Simulation summary

PET-OMat-S (machine-learned potential) gives rock-salt zinc telluride a formation energy per atom of -0.18 eV per atom. Experimentally, ZnTe (zincblende, F-43m) has a formation enthalpy of -119.2 kJ/mol (298 K). DFT (PBEsol) gives Hf2ZrGeO8 (#8) a formation energy per atom of -3.06 eV per atom.